Simulation summary

When Th3NpN6 (R-3) is calculated with r2SCAN, the electron band mass is 6.60 m0.

When TmO₂H (P2₁/m) is calculated with r2SCAN, the electron band mass is 0.45 m0.

When silver trifluoride (Pnma) is calculated with r2SCAN, the electron band mass is 0.97 m0.

We ran r2SCAN on CsPrMo2O8 (Pccm) and found that its electron band mass is 2.60 m0.

When Sr4PtTi3O12 (P4/m) is calculated with r2SCAN, the electron band mass is 0.42 m0.

We ran r2SCAN on Sn₂NiFeNb₂ (I4̄2d) and found that its electron band mass is 0.89 m0.

We ran r²SCAN+rVV10 on (NH4)2B12H12 (Fm-3) and found that its electron band mass is 0.61 m0.

When Fe₃BaTl₂F₁₂ (C2/m) is calculated with r²SCAN+U, the electron band mass is 44.00 m0.

We ran r2SCAN on Na₂CdPO₄F (Pnma) and found that its electron band mass is 0.49 m0.

When MgAu2F8 (I-4) is calculated with r2SCAN, the electron band mass is 5.60 m0.

We ran r²SCAN+rVV10 on NpSc₃Tl₄Te₈ (R3̄m) and found that its electron band mass is 1.00 m0.

We ran r²SCAN+rVV10 on C28H40O2 (P-1) and found that its electron band mass is 13.00 m0.

We ran r2SCAN on MgBaGe (P6₃/mmc) and found that its electron band mass is 0.25 m0.

When CrCoKF₆ (P1̄) is calculated with r²SCAN+U, the electron band mass is 2.60 m0.

We ran r2SCAN on Mg₃K₂SiP₄ (C222) and found that its electron band mass is 0.55 m0.

When Rb4La3NpSe8 (R-3m) is calculated with r²SCAN+rVV10, the electron band mass is 0.67 m0.

When Cu₅Na₂Si₄O₁₄ (P1̄) is calculated with r2SCAN, the electron band mass is 14.00 m0.

When ZnRb₃H₅ (I4/mcm) is calculated with r2SCAN, the electron band mass is 0.79 m0.

We ran r²SCAN+U on szomolnokite (FeSO4·H2O) (C2/c) and found that its electron band mass is 42.00 m0.

When C14H10CdN6S2 (P-1) is calculated with r²SCAN+rVV10, the electron band mass is 2.90 m0.

When GaHg₂CuTe₄ (I4̄2m) is calculated with HSE06 + spin-orbit coupling, the electron band mass is 0.05 m0.

We ran r2SCAN on HfP₂S₆ (P4₂/m) and found that its electron band mass is 0.88 m0.

When V₂LiRbO₆ (C2/c) is calculated with r2SCAN, the electron band mass is 4.30 m0.

When Rb3LiU3Se8 (R-3m) is calculated with r²SCAN+rVV10, the electron band mass is 4.90 m0.